First-principles data

* the reaction cyclo[CCHCHCHCHCH]* → cyclo[CCCHCHCHCH]* + H* on Ir(111): rev-vdW-DF2 C-H bond length in the transition state (breaking bond) 1.23 Å, transition-state imaginary-mode wavenumber with immobile slab atoms, sign dropped 42 cm^-1, q_ads(TS), net Bader charge -0.11 e, zero-point energy contribution to the forward activation barrier -0.07 eV
* bond scission in adsorbed CHCHC yielding CCHC* + H* on the Si/Ti-terminated (131) plane of the C54 polymorph of TiSi2 (Miller indices for a < b < c): rev-vdW-DF2 C-H bond length in the transition state (breaking bond) 1.66 Å, transition-state imaginary-mode wavenumber with immobile slab atoms, sign dropped 945 cm^-1, q_ads(TS), net Bader charge -2.92 e, zero-point energy contribution to the forward activation barrier -0.15 eV
* the reaction CH2CCH2* → CH2CCH* + H* on Al-terminated θ-CuAl2(001): rev-vdW-DF2 (remark: the surface itself rearranges) C-H bond length in the transition state (breaking bond) 1.62 Å, transition-state imaginary-mode wavenumber with immobile slab atoms, sign dropped 934 cm^-1, q_ads(TS), net Bader charge -2.48 e, zero-point energy contribution to the forward activation barrier -0.19 eV
* CCHCHCHCHCC(ads) → CCCHCHCHCC(ads) + H(ads) on the Mo(110) surface: rev-vdW-DF2 C-H bond length in the transition state (breaking bond) 1.53 Å, transition-state imaginary-mode wavenumber with immobile slab atoms, sign dropped 1016 cm^-1, q_ads(TS), net Bader charge -2.71 e, zero-point energy contribution to the forward activation barrier -0.18 eV
* *CH3 + *O → *CH2 + *OH on Ru(0001): rev-vdW-DF2 C-H bond length in the transition state (breaking bond) 1.53 Å, d_TS(H-O), forming bond 1.26 Å, transition-state imaginary-mode wavenumber with immobile slab atoms, sign dropped 1545 cm^-1, q_ads(TS), net Bader charge -1.03 e, zero-point energy contribution to the forward activation barrier -0.14 eV
* CH3CH2CH2(ads) → CH3CHCH2(ads) + H(ads) on the Rh(111) surface: rev-vdW-DF2 C-H bond length in the transition state (breaking bond) 1.45 Å, transition-state imaginary-mode wavenumber with immobile slab atoms, sign dropped 779 cm^-1, q_ads(TS), net Bader charge -0.06 e, zero-point energy contribution to the forward activation barrier -0.12 eV
* reaction Pt(MeCp)(CH3)3* → Pt(MeCp)(CH2)(CH3)2* + H* on Pt(111): rev-vdW-DF2 C-H bond length in the transition state (breaking bond) 1.63 Å, transition-state imaginary-mode wavenumber with immobile slab atoms, sign dropped 944 cm^-1, q_ads(TS), net Bader charge 0.39 e, zero-point energy contribution to the forward activation barrier -0.10 eV
* CH3CH2CH2C(ads) → CH3CH2CHC(ads) + H(ads) on the W(110) surface: rev-vdW-DF2 C-H bond length in the transition state (breaking bond) 1.56 Å, transition-state imaginary-mode wavenumber with immobile slab atoms, sign dropped 891 cm^-1, q_ads(TS), net Bader charge -1.10 e, zero-point energy contribution to the forward activation barrier -0.14 eV